{"compound": "AlInPAs", "space_group": "Pmm2, No. 25", "method": "DFT-PBEsol", "longest P bond length in the first coordination shell [Å]": 2.544}
{"compound": "In3PAsSb", "space_group": "Cm, No. 8", "system": "(001) biaxial strain, ε = -3.6%", "method": "DFT-PBE", "longest P bond length in the first coordination shell [Å]": 2.600, "out-of-plane strain ε⊥ for the (001) orientation [%]": 3.246}